MoO2Br2* + SiH3* → MoO2Br* + SiH3Br* on Mo/Si-terminated t-MoSi2(110) by harmonic transition-state theory on RPBE//rev-vdW-DF2 (remark: close to its periodic image, so may depend on the cell's size) => log10 of the forward rate constant in s⁻¹ (200 °C, per site at unit coverages) 7.0, log10 of the forward rate constant in s⁻¹ (300 °C, per site at unit coverages) 8.2, log10 of the forward rate constant in s⁻¹ (400 °C, per site at unit coverages) 9.0, log10 of the backward rate constant in s⁻¹ (300 °C, per site at unit coverages) 8.3
monoclinic hafnium(IV) oxide (space group P21/c), complex formed by titanium at the hafnium position and fluorine at the oxygen position (Ti_Hf–F_O), charge +1, on the O site with 3 Hf at 2.04 to 2.14 Å by r2SCAN => Bader charge of O (one atom 3.5 Å from the defect's centre) -1.35 e, Bader charge of Hf (one atom 4.3 Å from the defect's centre) 2.65 e, Bader charge of O (one atom 5.2 Å from the defect's centre) -1.34 e
non-crystalline In–Ga–Zn oxide with [In]:[Ga]:[Zn] = 2:1:2, Zn atom (neighbours O at 1.92, 1.96, 2.04 and 2.04 Å; nearest metal Ga at 2.89 Å; 2.39 Å from the defect) at an O vacancy (charge +2; the missing O was bonded to 2 In, 1 Ga and 1 Zn; nearest metals Ga at 2.1 Å, Zn at 2.4 Å, In at 2.4 Å, In at 2.7 Å and Ga at 3.0 Å) by LAK ΔSCF on r2SCAN geometries (remark: not checked against measurements; a learned potential made the glass; includes a lasting rearrangement of the glass; without the cell's charged background, about 0.2 eV higher per unit of positive charge) => core-level Zn 2p binding-energy shift (relative to its element's mean in the defect-free film) 0.32 eV
Nb4N3 (space group I4/mmm), cadmium diffusion via vacancies, on Nb's site, paired with a vacancy of Nb, rich limits set by the pure elements or spontaneous vacancies, ignoring other compounds by optB86b-vdW on r2SCAN geometries (remark: the same calculation in r2SCAN missed its lab check; diffusion in real samples may be far faster) => activation energy of diffusion with equilibrium vacancies (Nb-rich) 5.25 eV, activation energy of diffusion with equilibrium vacancies (N-rich) 3.24 eV
tantalum(III) nitride (space group P-6m2), I trapped at a vacancy of Ta, I next to 6 N and 8 Ta, including the vacancy's formation, I taken from HI with release of H2, removed Ta referred to the pure element by r2SCAN+rVV10 on rescaled r2SCAN geometries (remark: not checked against measurements) => solution energy (without zero-point energy) 9.13 eV, solution energy (with zero-point energy from r2SCAN) 9.15 eV
β-gallium sesquioxide, complex formed by titanium at the gallium position and calcium at the gallium position (Ti_Ga–Ca_Ga), charge +1, spin 1/2, on the Ga site with 6 O at a mean 2.00 Å and the Ga site with 6 O at a mean 2.00 Å, about C1 symmetry, nucleus: Ga with 6 O at 1.93 to 2.07 Å, 2.07 Å from the atom with the most spin by HSE06 => quadrupole coupling eQVzz/h of ⁶⁹Ga 15.4 MHz, field-gradient asymmetry η 0.57, net spin on the atom (in its Voronoi cell) -0.005 electrons, net s spin on the atom (in its PAW sphere) -0.003 electrons, net p spin on the atom (in its PAW sphere) -0.005 electrons
hafnium zirconate (space group Pc), complex formed by tantalum at the hafnium position and scandium at the hafnium position (Ta_Hf–Sc_Hf), polar orthorhombic phase, Hf and Zr in alternate (001) planes, charge +1, spin 1/2, about C1 symmetry, nucleus: Zr with 7 O at 2.02 to 2.27 Å, 2.27 Å from the atom with the most spin by PBEsol on HSE06 geometries (remark: the isotropic part is numerically unsure by about 3 MHz; the isotropic part lacks core polarization) => isotropic ⁹¹Zr hyperfine coupling a 4.82 MHz
gas-phase dissociative ionization e⁻ + NbPhCl4 → NbCl4 + Ph⁺ + 2 e⁻ by B2GP-PLYP-D3(BJ)//ωB97X-D3(BJ) (remark: not checked against measurements) => thermochemical threshold energy at 0 K 10.53 eV
cation-codoped polar orthorhombic Hf0.5Zr0.5O2 containing Zn (3.12% of cation sites) and W (3.12% of cation sites), stress-free, one quasi-random Hf15Zr15ZnWO64 cell by r2SCAN (remark: not checked against measurements) => mean optical permittivity 4.93
GaN(0001), with OH on three in four of the top Ga atoms and H2O on the rest, band of the O-H stretch of weakly hydrogen-bonded OH bonded to Ga (the lower in wavenumber of 2 such; 5 modes per cell), 1.0 nm² cell by r2SCAN+rVV10 (remark: the slab has an unscreened polarization field) => harmonic wavenumber (intensity-weighted mean) 3668 cm-1, harmonic wavenumber with D in place of H 2670 cm-1
cubic Sc2O3 (space group Ia-3), Al on Sc's site next to a vacancy of O, in its lowest form at each charge by r2SCAN (remark: not checked against measurements) => lowest principal value of the elastic dipole (positive if it expands the crystal) (charge 0) -10.1 eV, middle principal value of the elastic dipole (positive if it expands the crystal) (charge 0) -8.0 eV, highest principal value of the elastic dipole (positive if it expands the crystal) (charge 0) -7.5 eV
the reaction BH3* → BH2* + H* on Ir(111) precovered with 2.5 Me-amd per nm², 1.61 nm² cell, Me-amd: N,N'-dimethylacetamidinate by harmonic transition-state theory on optB88-vdW//rev-vdW-DF2 (remark: the same calculation in rev-vdW-DF2 missed its lab check on clean surfaces' barriers; any barrier to entering the layer is left out; no saddle was found on the path; further bonds break past the saddle) => log10 of the reaction probability per collision from the gas (300 °C, if the layer doesn't block it) 0.0
amorphous In-Ga-Zn oxide (In:Ga:Zn = 3:1:2), O atom (bonded to 1 Ga and 3 Zn; 3.91 Å from the defect) at an O vacancy (charge 0; the missing O was bonded to 3 In; nearest metals In at 1.9 Å, In at 1.9 Å, In at 2.3 Å, Zn at 3.5 Å and Zn at 3.5 Å) by HSE06 on r2SCAN geometries (remark: such values missed their lab check; a learned potential made the glass) => quadrupole coupling C_Q of ¹⁷O -3.38 MHz
amorphous InGaZnO4, In atom (bonded to 5 O; to 6 O without the defect; 2.57 Å from the defect) at an O vacancy holding one H (charge -1; as H on metal; the missing O was bonded to 2 In and 2 Zn; nearest metals Zn at 1.8 Å, Zn at 2.0 Å, In at 2.1 Å, In at 2.6 Å and Zn at 3.8 Å) by LAK on r2SCAN geometries (remark: such values missed their lab check, which had only other elements; a learned potential made the glass; it may ionize in a larger cell; metals trap two of the electrons, and in HSE06 such forms are almost never as stable as charge +1) => quadrupole coupling C_Q of ¹¹⁵In 278 MHz
zinc-blende GaAs (space group F-43m), Si on As's site next to a vacancy of Ga, charge -1, spin 1/2, about Cs symmetry, nucleus: As with 4 Ga at 2.45 to 2.47 Å, 4.0 Å from the atom with the most spin by r2SCAN on HSE06 geometries (remark: this charge is never the stable one) => quadrupole coupling eQVzz/h of ⁷⁵As 15.0 MHz, net spin on the atom (in its Voronoi cell) 0.040 electrons
a bilayer of H-WSTe (Te-W-S from the bottom) on H-WSTe (S-W-Te from the bottom) sliding from AbA BcB to AbA CaC stacking, sites lettered from the bottom, anions in capitals by r2SCAN+rVV10 (remark: not checked against measurements) => lattice constant (fixed at the lone layer's) 3.350 Å, magnitude of the electrostatic potential step across a lone H-WSTe layer on this lattice 1.459 V, change in the electrostatic potential step (vacuum above minus below) 34.4 mV, switchable 2D polarization (half the magnitude of the change in the vertical dipole per area) 0.152 pC/m, interlayer binding energy 21.40 meV/Å², sliding barrier 12.33 meV per unit cell